According to LDA, MoSe₄Te₄W₃ [Pmm2] has a mh* (harmonic average over directions) of 1.276 mₑ.
At the mBJ level, Cd₃HgSTe₃ [Pm] shows a mh* (harmonic average over directions) of 0.313 mₑ.
According to r²SCAN, BeSe₂Te₂Zn₃ [Pmm2] has a mh* (harmonic average over directions) of 0.289 mₑ.
According to r2SCAN+D3(BJ), BiSb3P4Se4 [P1] (remark: doubtful) has a mh* (harmonic average over directions) of 0.641 mₑ.
At the PBEsol level, Cd₂Mg₂Se₅Zn [R3m] shows a mh* (harmonic average over directions) of 0.321 mₑ.
According to HSE06, CGe₃Si₆Sn₂ [Fmm2] has a mh* (harmonic average over directions) of 0.281 mₑ, a GH of 48.59 GPa, an E_VRH of 121.2 GPa, a highest Gamma-point phonon wavenumber of the calculated cell of 682.8 cm^-1, a ΔE_mix vs. Fmm2 Si₂CGe and Fmm2 Si₂SnGe of 40.33 meV/atom and a Voigt-Reuss-Hill Poisson ratio ν_VRH of 0.247.
According to PBEsol, CGa₃N₃Sn [Pm] has a mh* (harmonic average over directions) of 0.340 mₑ, a GH of 96.59 GPa, an E_VRH of 242.9 GPa, a Voigt-Reuss-Hill Poisson ratio ν_VRH of 0.257 and a hardness (Vickers, empirical estimate) of 14.59 GPa.
According to rVV10, As₂F₂O₆Ti [P-3m1] (remark: doubtful) has a mh* (harmonic average over directions) of 2.099 mₑ.
At the PBEsol+D3(BJ) level, Ag3In2GaO6 [C2/m] (remark: doubtful) shows a mh* (harmonic average over directions) of 0.866 mₑ.
At the optB86b-vdW level, MgPtO3 [R3c] shows a mh* (harmonic average over directions) of 1.722 mₑ.
According to r2SCAN+D3(BJ), CdMgO₄Zn₂ [R3m] has a mh* (harmonic average over directions) of 0.735 mₑ.
According to r2SCAN+D3(BJ)-ATM, Na2YLiI5Br [P1] (remark: doubtful) has a mh* (harmonic average over directions) of 0.958 mₑ.